Calculated properties

formula & space group & case & method & remark & result \\
\hline
gallium(III) antimonide-I & - & $\mathrm{S_{Sb}}$ defect, in the q = +1 charge state & DFT (PBEsol) & the host's gap nearly or wholly closes in this functional & S–Ga stretching force constant for the 4 nearest Ga neighbors 1.4 eV/Å² \\
otherwise bare InP(110) & - & reaction CH3* → CH2* + H* (decomposition of an adsorbed fragment; the group's H moves to a surface P atom that is three or more bonds from its site, and its C atom bonds to a surface In atom that is two bonds from its site) at two bonded surface atoms (In-CH3 and P-H), 1.47 nm² simulation cell & RPBE//r2SCAN+rVV10 & not checked against measurements & Δ$_{r}$E 1.95 eV; ΔE to the best-site product found 0.89 eV \\
reaction Rh(CH2CHCHCH2)(Cp)* → Rh(CH2CHCHCH2)* + (Cp)* on Rh(211) precovered with 11.2 H per nm² & - & periodic surface cell of 1.78 square nanometres & harmonic transition-state theory on rev-vdW-DF2 & this method missed its lab check on clean surfaces' barriers; may be too fast, as any rise to the separated fragments isn't counted & base-10 logarithm of the forward reaction rate constant in s⁻¹ at 200 °C 10.2; base-10 logarithm of the forward reaction rate constant in s⁻¹ at 300 °C 10.7; base-10 logarithm of the forward reaction rate constant in s⁻¹ at 400 °C 11.2; log10 of the probability of reaction per impinging gas molecule at 300 °C, provided the layer does not block it 0.0 \\
Si$_{0.5}$Ge$_{0.5}$(100)-(2×1) with one Cl per dimer atom & - & etch step (*Ge)(*Si)GeCl2 + Cl(g) → (*Ge)GeCl3 + *Si• (Cl• breaking the Ge-Si back bond, from the Ge side; once the site has reacted with 1 Cl2), at a site where one Ge atom starts bonded to Cl at 2.18, Cl at 2.27, Si at 2.44, Ge at 2.53 Å, 1.22 nm² cell & r2SCAN+rVV10 & not checked against measurements; includes the strain of a crowded layer; one random arrangement of the alloy; without the halogen atom's spin-orbit coupling & adsorption energy E$_{ads}$ prior to reaction, with negative values for exothermic adsorption -0.43 eV \\
amorphous indium zinc oxide with an atomic In:Zn ratio of 1:2 & - & O atom (bonded to 2 In and 2 Zn; to 3 In and 1 Zn without the defect; 2.94 Å from the defect) at an O vacancy (charge +2; the missing O was bonded to 2 In and 2 Zn; nearest metals In at 2.4 Å, In at 2.4 Å, Zn at 2.5 Å, Zn at 2.5 Å and Zn at 2.8 Å) & LAK on r2SCAN geometries & such values missed their lab check; a learned potential made the glass; includes a lasting rearrangement of the glass & NQCC C_Q for ¹⁷O -1.74 MHz \\
amorphous gallium zinc oxide with an atomic Ga:Zn ratio of 2:1 & - & Zn atom (with a share of the trapped electrons; neighbours O at 1.96 and 2.08 Å; nearest metal Zn at 2.31 Å; 3.88 Å from the defect) at interstitial H (charge -1; as a hydroxyl; nearest metals Ga at 2.5 Å, Zn at 2.5 Å, Zn at 2.5 Å, Zn at 2.6 Å and Ga at 2.7 Å) & HSE06 on r2SCAN geometries & such values missed their lab check; a learned potential made the glass; metals trap two of the electrons; includes a lasting rearrangement of the glass; the sign means little, as η is near 1 & QCC C_Q for Zn-67 35.3 MHz; η$_{Q}$ 0.90 \\
amorphous InGaZnO$_{4}$ (a-InGaZnO$_{4}$) & - & In atom (neighbours O at 2.10, 2.10, 2.16, 2.17, 2.21 and 2.45 Å; nearest metal Ga at 3.06 Å; 5.3 Å from the defect) at an O vacancy with one H 4.1 Å away (charge 0; as H on metal; the missing O was bonded to 2 In, 1 Ga and 1 Zn; the metals nearest to the vacant site are In at 1.9 Å, In at 2.1 Å, Zn at 2.2 Å, Ga at 3.3 Å and Ga at 3.4 Å) & DFT (r2SCAN) & not checked against measurements; a learned potential made the glass; it may ionize in a larger cell; this method's Ga and In couplings were 30 to 70% too small in two measured radicals; the isotropic part lacks core polarization; this form is never the stable one in HSE06 & isotropic hyperfine constant A$_{iso}$ of ¹¹⁵In 127 MHz; smallest-magnitude eigenvalue of the In-115 hyperfine matrix 125 MHz; ¹¹⁵In HFCC (intermediate-magnitude principal component) 125 MHz; principal value of A(¹¹⁵In) with the largest magnitude 130 MHz \\
protonolysis reaction CrO$_{2}$Cl$_{2}$(g) + H$_{2}$O$_{2}$(g) → CrO$_{2}$(OOH)Cl(g) + HCl(g) & - & - & transition-state theory with Eckart tunneling on PBE0-D3(BJ)//ωB97X-D3(BJ) & the same calculation in ωB97M-V missed its lab check on rates & log10(k$_{∞}$/cm³ molecule⁻¹ s⁻¹) at 100 °C -24.8; log10(k$_{∞}$/cm³ molecule⁻¹ s⁻¹) at 200 °C -22.7; log10(k$_{∞}$/cm³ molecule⁻¹ s⁻¹) at 300 °C -21.3; log10(k$_{∞}$/cm³ molecule⁻¹ s⁻¹) at 400 °C -20.3 \\
C-type dysprosium(III) oxide & - & $\mathrm{Co_{i}}$ defect & DD-RSH-CAM & a lower state may be missing; the carriers may be the host's own; a charge may not be stable; a further charge may be stable; this method missed its lab check & upper limit of the stable charge-state range 5 e \\
6-coordinate surface site on α-AlF$_{3}$(01$\bar{1}$2) & - & ligand transfer F* + HI → I* + HF, which hands I to a top Al atom (originally bonded to 6 F), in-plane supercell area: 1.92 nm2 & rev-vdW-DF2//r2SCAN+rVV10 & r2SCAN+rVV10 missed its lab check on barriers; a higher saddle may lie on the way; the barrier may be largely the molecule's release from another site & reaction barrier with respect to the adsorbed reactant 1.00 eV; E$_{TS}$ − E$_{separated}$ reactants 0.30 eV; barrier for the reverse step, starting from the adsorbed products 1.18 eV; overall barrier including desorption (largest rise from any state to a later one) 1.39 eV \\
orthorhombic Pd$_{2}$In & Pnma & - & r2SCAN + Boltzmann transport & this method missed its lab check & EMFP at 295 K, ∥ a (ρλ product / phonon-limited resistivity) 9.50 nm; EMFP at 295 K, ∥ b (ρλ product / phonon-limited resistivity) 11.2 nm; c-axis electron mean free path at 295 K, ρλ/ρ$_{ph}$ 13.8 nm; λ$_{e}$ along a (current-weighted, T = 295 K) 11.3 nm; current-weighted electron MFP along b at 295 K 12.8 nm; electron mean free path along [001], weighted by contribution to the current, at 295 K 15.9 nm \\
gaseous MgCl(OH) & - & name: chloro(hydroxo)magnesium & binary-encounter-Bethe (BEB) theory on G0W0 levels//ωB97X-D3(BJ) & not checked against measurements & position of the maximum in the electron ionisation cross-section 69 eV \\